Simulation summary

Q: What does r2SCAN+rVV10 give for the band of the Si-O stretch of OH bonded to Si (mixed with the motion of the slab's own bonds; bend of OH bonded to Ge; 6 modes per cell) at the reacting site before the step Ge-O-H* + HfCl4 → Ge-O-HfCl3* + HCl (earlier: GeCl4 binds at O-H and loses Cl as HCl, then H2O replaces the grafted group's Cl with OH, releasing HCl (three times)) on alpha-cristobalite SiO₂ (101) surface carrying 4.9 × 10¹⁴ single silanols/cm² (cell covering 1.6 square nanometres) (remark: such values missed their lab check in r2SCAN+rVV10)?
A: The harmonic wavenumber of the band's lowest mode is 896 cm-1, the harmonic wavenumber of the band's highest mode is 954 cm-1, the harmonic wavenumber (as seen by a field normal to the surface) is 934 cm-1 and the harmonic wavenumber (as seen by a field parallel to the surface) is 912 cm-1.